Calculated properties

* monoclinic CsNpPuCl<sub>6</sub> (C2/c, No. 15): r2SCAN+rVV10 minimum neptunium–chlorine bond distance d<sub>min</sub> 2.74 Å, minimum plutonium–chlorine bond distance d<sub>min</sub> 2.81 Å, minimum cesium–chlorine bond distance d<sub>min</sub> 3.41 Å
* cubic SrPd<sub>4</sub>Ge<sub>12</sub> (Im-3, No. 204): DFT-r2SCAN Ge–Ge nearest-neighbor distance 2.50 Å, minimum palladium–germanium bond distance d<sub>min</sub> 2.51 Å, minimum strontium–germanium bond distance d<sub>min</sub> 3.36 Å
* hexagonal Ba<sub>3</sub>LaIr<sub>2</sub>O<sub>9</sub> (P6<sub>3</sub>/mmc, No. 194): DFT-r2SCAN minimum iridium–oxygen bond distance d<sub>min</sub> 1.94 Å, minimum lanthanum–oxygen bond distance d<sub>min</sub> 2.33 Å, minimum barium–oxygen bond distance d<sub>min</sub> 2.83 Å
* monoclinic Rb<sub>2</sub>K<sub>3</sub>LiI<sub>6</sub> (C2/m, No. 12): r2SCAN+rVV10 minimum lithium–iodine bond distance d<sub>min</sub> 3.18 Å, minimum potassium–iodine bond distance d<sub>min</sub> 3.42 Å, minimum rubidium–iodine bond distance d<sub>min</sub> 3.56 Å